At the r2SCAN level, Mn₄Co₈Pb₃Sb (Pm3̄m) shows a mass per unit volume of 10.77 g/cc, a nearest-neighbor distance averaged over all atoms of 2.589 Å, a unit-cell edge length a of 6.047 Å, a mean nearest-neighbour (NN) distance of lead for a coordination number of 8 of 2.639 Å and a mean nearest-neighbour (NN) distance of antimony for a coordination number of 8 of 2.558 Å.